First-principles data

Calculations on an inhibitor layer of pyrrole (bound by pyrrole → C4H4N* + ½ H2) on TiN (100), bare (slab cell with a surface area of 1.78 nm²) with optB88-vdW//r2SCAN+rVV10 (remark: r2SCAN+rVV10 missed its lab check on layers' densities and losses) yield a ΔE_rxn per added molecule, 0 → 0.6 nm⁻² of -1.18 eV, a ΔE_rxn per added molecule, 0.6 → 1.1 nm⁻² of -1.25 eV, a ΔE_rxn per added molecule, 1.1 → 1.7 nm⁻² of -1.17 eV, a ΔE_rxn per added molecule, 1.7 → 2.2 nm⁻² of -1.23 eV, a ΔE_rxn per added molecule, 2.2 → 3.4 nm⁻² of -1.09 eV and a ΔE_rxn per added molecule, 3.4 → 3.9 nm⁻² of -0.72 eV. With optB88-vdW on rev-vdW-DF2 geometries, we obtain for an ordered monolayer of the thiol C8H18S (R-SH → RS* + H*, R = octyl, H* on a surface anion) on bare AlN(10-10) (remark: not checked against measurements; a small difference, which magnifies errors) a differential reaction energy per molecule from 2.59 to 3.24 molecules/nm² (negative = favorable) of -4.1 eV and a differential reaction energy per molecule from 3.24 to 4.32 molecules/nm² (negative = favorable) of -3.6 eV. Calculations on an inhibitor layer of aniline (bound by aniline + OH* → C6H6N* + H2O) on amorphous SiO2 with 4.1×10¹⁴ OH/cm² (slab cell with a surface area of 1.45 nm²) with HSE06-D3(BJ)//r2SCAN+rVV10 (remark: r2SCAN+rVV10 missed its lab check on layers' densities and losses; one patch of a glass that a learned potential made; the slab has a lower form; this layer may not form) yield a ΔE_rxn per added molecule, 0 → 0.7 nm⁻² of -0.05 eV, a ΔE_rxn per added molecule, 0.7 → 1.4 nm⁻² of -0.03 eV, a ΔE_rxn per added molecule, 1.4 → 2.1 nm⁻² of -0.01 eV and a ΔE_rxn per added molecule, 2.1 → 2.8 nm⁻² of 0.14 eV. With BEEF-vdW on rev-vdW-DF2 geometries, we obtain for an ordered monolayer of the phosphonic acid C10H6F17O3P (R-PO(OH)2 → RPO3* + H2, R = 1H,1H,2H,2H-perfluorodecyl) on adsorbate-free Mo(110) surface (remark: not checked against measurements; a small difference, which magnifies errors) a differential reaction energy per molecule from 2.38 to 2.86 molecules/nm² (negative = favorable) of -3.7 eV and a differential reaction energy per molecule from 2.86 to 3.58 molecules/nm² (negative = favorable) of -4.2 eV.